r²SCAN, from the optical spectrum gives silver platinum aluminum oxide (AgPtAl₂O₄) (P2/m, no. 10) an intraband plasma frequency of 2.29 eV.
r²SCAN, from the optical spectrum predicts that Li₃SrNiBi₅ intermetallic (P2₁/m, no. 11) has an intraband plasma frequency of 6.35 eV.